First-principles data

Calculations on an added V atom in Ni3Si (Pm-3m) (having taken the site of one Ni, which it pushed off) with RPBE on r2SCAN geometries yield a magnetic moment of V of 0.53 μB.